Simulation summary

F on O's site in LaAlO3 [Cmcm] (site 8f at 0 0.31 0.09) was studied in r²SCAN with HSE06 band edges (remark: further charges may be stable), where its (+1/−1) transition level above the valence band equals 5.23 eV and its (+1/−1) transition level below the conduction band equals 0.85 eV.

Within r²SCAN+rVV10 with HSE06 band edges, a vacant Sb site (Va_Sb) in ordered AlSb₀.₅As₀.₅ [P4̄m2] (growth conditions giving the lowest defect formation energy) (remark: further charges may be stable) is found to have a defect formation energy E^f for a mid-gap Fermi level of 2.62 eV.

Within r²SCAN with HSE06 band edges, Al on Si's site in Ba2Si3O8 [P21/c] (site 4e at 0.47 0.68 0.31, in the growth that favours it most) is found to have a defect formation energy E^f for a mid-gap Fermi level of 0.37 eV.

Within r²SCAN+rVV10, Sr₃Al₂As₄ [C2/c] is found to have a ΔE_f of -1.17 eV atom⁻¹.

Within r2SCAN meta-GGA, the ordered NbW₀.₂₅Mo₀.₇₅(100) surface [P4/mmm] (WMo₃-terminated, with 4 Nb beneath and, on the other side, terminated by 4 Nb, with WMo₃ beneath) is found to have a mean surface excess energy per unit area of 3.39 J/m² and a half the trace of the mean surface stress tensor (tensile positive) of 2.4 N/m.

Ti2SbS6 [C2/m] was studied in r²SCAN+rVV10, where its area-normalized exfoliation energy equals 17.4 meV Å⁻², its energy cost per atom of exfoliating a layer equals 62 meV per atom, its exfoliation energy relative to a lower-energy bulk stacking equals 19.1 meV Å⁻², its single-layer electronic density of states at the Fermi energy equals 0.21 per eV per atom and its single-layer work function Φ equals 5.86 eV.

Within r²SCAN+rVV10, the In₄Te₃(100) surface [Pnnm] (In-terminated, with In and InTe₃ beneath) is found to have a change in distance of the outermost In atoms from the slab midplane on relaxation of -0.97 Å.

the Ba₂B₂O₅(100) surface [P2₁/c] (O-terminated, with Ba and O beneath, from the bulk band edges) was studied in r2SCAN meta-GGA, where its CBM depth below vacuum equals -0.17 eV.

the Cu₄Si(101) surface [I4/m] (Cu-terminated, with Cu and Si beneath) was studied in r2SCAN meta-GGA, where its isotropic part of the surface stress tensor (positive for tension) equals 1.5 N/m.

Within r²SCAN+rVV10 with HSE06 band edges, a vacant O site (Va_O) in Rb₂(OH)Br [P2₁/m] (growth conditions giving the lowest defect formation energy) (remark: further charges may be stable) is found to have a formation energy at the VBM for charge state +2 of -2.81 eV, a formation energy at the VBM for charge state +1 of -0.76 eV and a formation energy at the VBM for charge state 0 of 0.33 eV.

Cu-site vanadium in AgCuCdSiS₄ [I4̄] was studied in r²SCAN with HSE06 band edges, where its zero-phonon energy for electron capture at a centre of charge +2 equals 1.46 eV, its relaxation energy for electron capture in charge state +2 equals 0.35 eV, its ⟨ħω⟩ (e⁻ capture, initial q = +2) equals 36 meV, its lower-bound estimate of the Huang–Rhys parameter S for electron trapping in charge state +2 equals 9.5, its classical electron capture barrier for charge state +2 equals 0.90 eV and its peak photon energy emitted if electron capture by the +2 charge state is radiative equals 1.12 eV.

the CaAu₄Al₈Si(001) surface [P4mm] (Ca-terminated, with Si beneath) was studied in r2SCAN meta-GGA, where its WF equals 2.02 eV.

the B1 MgSe(210) surface (terminated by a half-occupied layer of MgSe, with MgSe beneath, from the bulk band edges) was studied in HSE06 hybrid DFT, where its CBM depth below vacuum equals 3.08 eV.

The O self-interstitial (Oᵢ) in BiBO₃ [P2₁/c] was studied in DD-RSH-CAM (remark: further charges may be stable), where its (0/−2) transition level above the valence band equals 1.93 eV and its (0/−2) transition level below the conduction band equals 3.45 eV.

The (10-1) surface of CuBS2 [P21] (ending in B over S, from the bulk band edges) was studied in r2SCAN meta-GGA, where its valence band maximum below the vacuum level equals 5.72 eV.

the C₁₂H₁₂Br₂N₂Zn(012̄) surface [P1̄] (Br-terminated, with H beneath) was studied in r²SCAN+rVV10, where its surface formation energy equals 0.13 J/m².

A vacant Se site (Va_Se) in BaB₂Se₆ [Cmce] (on the 16g position, fractional coordinates 0.21, 0.19, 0.59) was studied in r²SCAN with HSE06 band edges (remark: further charges may be stable), where its (+1/0) donor level above the valence band equals 0.29 eV and its (+1/0) donor level below the conduction band equals 2.42 eV.

An Ag antisite on the Cu site (Ag_Cu) in AgCu₂PS₄ [I4̄2m] (growth conditions giving the lowest defect formation energy) was studied in r²SCAN with HSE06 band edges, where its formation energy at the VBM for charge state 0 equals 0.17 eV, its formation energy at the VBM for charge state -1 equals 3.04 eV and its formation energy at the VBM for charge state -2 equals 5.34 eV.

Within r2SCAN meta-GGA, the Magnéli phase V₈O₁₅(11̄0) surface (terminated by a half-occupied layer of O, with a half-occupied layer of V, 2 O, V, a half-occupied layer of O and O beneath) is found to have a change in distance of the outermost O atoms from the slab midplane on relaxation of -0.02 Å.

Within HSE06 hybrid DFT, the delafossite CuRhO₂(101̄1) surface (terminated by a half-occupied layer of Cu, with O beneath, from the bulk band edges) is found to have a valence band maximum below the vacuum level of 6.19 eV.

Within HSE06 hybrid DFT, Cu on Nd's site in NdCuS2 [P21/c] (remark: further charges may be stable; 4f levels left out) is found to have a (0/−1) acceptor level above the valence band of 0.07 eV, a (0/−1) acceptor level below the conduction band of 2.00 eV, a (−1/−2) double acceptor level above the valence band of 0.94 eV and a (−1/−2) double acceptor level below the conduction band of 1.13 eV.

Within r²SCAN with HSE06 band edges, O-site N (N_O) in Ruddlesden-Popper Ba₂SnO₄ (Wyckoff 4c, x = 0, y = 0.5, z = 0) is found to have an unpaired electron count at charge +1 of 2, an unpaired electron count at charge 0 of 1 and an unpaired electron count at charge -1 of 0.00.

Within HSE06 hybrid DFT, Mg on Zr's site next to Ti on Zr's site in monoclinic ZrO2 [P21/c] is found to have a total magnetic moment in charge state 0 of 0 Bohr magnetons, a total magnetic moment in charge state -2 of 0 Bohr magnetons and a total magnetic moment in charge state -3 of 1 Bohr magnetons.

The (100) surface of Ca4Ru2O9 [P21/c] (ending in half a plane of Ca over O and Ca, from the bulk band edges) was studied in r2SCAN meta-GGA, where its valence band maximum below the vacuum level equals 2.94 eV.